Q: What does LAK on r2SCAN geometries give for an In atom (bonded to 6 O; 2.78 Å from the defect) at an O vacancy (charge +2; the missing O was bonded to 4 In; nearest metals In at 2.2 Å, In at 2.6 Å, In at 2.7 Å, In at 2.8 Å and In at 3.6 Å) in am-In2O3 (remark: such values missed their lab check, which had only other elements; a learned potential made the glass; includes a lasting rearrangement of the glass)?
A: The ¹¹⁵In NMR quadrupolar coupling parameter C_Q is 180 MHz.

Task: estimate the result of a mean-field microkinetic model on optB88-vdW//rev-vdW-DF2 (worse than guessing on published processes) for thermal ALD of MoSi2 on Si-terminated tetragonal MoSi2(112) from MoH2Cp2, then Si3H8 (doses: 10 Pa for 2 s then 100 Pa for 10 s, with 5 s purges) (remark: this model missed its lab check; growth from the precursor alone may be false; the model has no sink for the precursor's carbon, so any that stays limits growth; saturation is unsure, as dense layers rebuild the surface; no growth of MoSi2; that may be false, as this functional puts deposition too far uphill).
Answer: net Mo growth per cycle at 100 °C 0.00 atoms/nm², net Si growth per cycle at 100 °C 0.00 atoms/nm², net Mo growth per cycle at 200 °C 0.00 atoms/nm² and net Si growth per cycle at 200 °C 0.00 atoms/nm²

Q: What does ωB97M-V//ωB97X-D3(BJ) give for the reactant complex of the gas-phase insertion MoI4 + SiH2 → Mo(SiH2I)I3 (triplet) (remark: not checked against measurements)?
A: The enthalpy minus the summed enthalpies of the isolated reactants, all at 298 K is -107.1 kJ mol⁻¹.

Q: What does r2SCAN ΔSCF give for an In atom (neighbours O at 2.09, 2.15, 2.19, 2.19 and 2.30 Å; H at 1.83 Å; nearest metal Ga at 3.00 Å; 1.83 Å from the defect) at an O vacancy holding two H (charge 0; as two H on metals; the missing O was bonded to 1 In, 1 Ga and 2 Zn; nearest metals Zn at 1.9 Å, Zn at 2.0 Å, In at 2.2 Å, Ga at 2.3 Å and Ga at 3.6 Å) in a-In–Ga–Zn–O with cation ratio In:Ga:Zn = 1:4:1 (remark: not checked against measurements; a learned potential made the glass; includes a lasting rearrangement of the glass)?
A: The In 3d core-level binding energy shift relative to the In average in the defect-free film is 0.04 eV.

Task: estimate the rev-vdW-DF2 result for the band of the Si-H stretch of SiH2 bonded to Cl and Ge (2 modes per cell) at the reacting site after the step SiH3Cl(g) → SiH2Cl* + H* (at the two atoms of one dimer (bare Si and bare Ge)) on clean Si(001)-2×1 (2.4 nm² cell) (remark: the product may have lower forms).
Answer: avg. bond length (stretching bonds) 1.495 angstrom

Q: What does r2SCAN molecular dynamics give for one impact of a neutral 25 eV F atom on clean TiN(100) surface (θ = 0°, impact parameters 1.08 Å to the topmost N and 1.12 Å to Ti 0.2 Å below the top, T = 0 K, depth z positive into the slab from the highest host atom, z < 0 above it) (remark: one trajectory, not a mean)?
A: The projectile kinetic energy at 0.5 fs is 27.99 eV, the projectile kinetic energy at 4.3 fs is 28.56 eV, the projectile kinetic energy at 8 fs is 27.71 eV, the projectile kinetic energy at 11.9 fs is 19.62 eV, the projectile kinetic energy at 14.8 fs is 9.42 eV and the projectile kinetic energy at 18.8 fs is 7.03 eV.

Task: estimate the r2SCAN meta-GGA result for Pd in an interstitial position in zinc-blende boron nitride.
Answer: Pd–N nearest-neighbour bond length for charge +3 1.89 angstrom, Pd–B nearest-neighbour bond length for charge +2 1.88 angstrom, Pd–B nearest-neighbour bond length for charge 0 1.86 angstrom and Pd–B nearest-neighbour bond length for charge -2 1.76 angstrom

Q: What does harmonic transition-state theory on rev-vdW-DF2 give for the SiHCl3* → SiHCl2* + Cl* step on CsCl-type RuSi(110) with Ru/Si termination and 16.5 Ru atoms nm⁻² of precoverage (surface cell area 0.97 nm²) (remark: this method missed its lab check on clean surfaces' barriers; the program warned about an electronic state; the saddle is mainly another motion than the bond's breaking; further bonds break past the saddle)?
A: The log10 of the reaction probability per gas-surface collision at 300 °C is 0.0.